Computed values

orthorhombic CuCo [Cmmm]; PET-OMat-S (machine-learned potential); formation energy 0.19 eV per atom